Calculations on Be-doped rock-salt SrO (1 Be replacing Sr in 16 formula units) (R3m, stress-free) with r²SCAN+rVV10 (remark: not checked against measurements) yield an effective coordination number of Be of 3, a largest displacement of Be from its ideal site of 1.20 Å and a largest displacement of O from its ideal site of 0.47 Å.